Computed values

* Ti at the Σ13 (510)[001] symmetric tilt grain boundary in fcc Al, substituting for Al, 2.46 solute atoms per nm²: DFT (r2SCAN) minimum Ti–Al separation 2.74 Å, GB expansion along the plane normal, referenced to the clean GB -0.11 Å